Calculated properties

Formula	Symmetry	Theory	Remark	Result
Hf$_5$MnSn$_2$	I4/mcm	r2SCAN	-	site-resolved magnetic moment (Mn) 2.44 Bohr magnetons
K$_3$Nd$_2$AcTe$_6$	C2/m	r2SCAN+rVV10	4f levels left out	formation energy relative to the convex hull 4 meV atom⁻¹; D$_{calc}$ 5.07 g/cc; spin-orbit-corrected formation energy per atom -1.682 eV atom⁻¹
C$_{12}$H$_{12}$NaO$_{12}$Yb	C222$_1$	r2SCAN+rVV10 shifted to the HSE06 gap	-	RI at 589 nm (along a) 1.63; b-axis refractive index at 589 nm 1.69; RI at 589 nm (along c) 1.52
C$_5$H$_5$CuN$_3$O$_6$	C2/c	r2SCAN+rVV10 shifted to the HSE06 gap	-	photon energy at which the direct absorption coefficient reaches 1 μm⁻¹ 3.74 eV; calculated E$_{onset}$ − E$_g$ 0.00 eV; photon energy at which the direct absorption coefficient reaches 10 μm⁻¹ 4.76 eV; linear absorption coefficient (direct transitions, 589 nm) 0.00 per μm; ideal solar cell efficiency η (thickness L = 0.5 μm, direct absorption) 0.3 %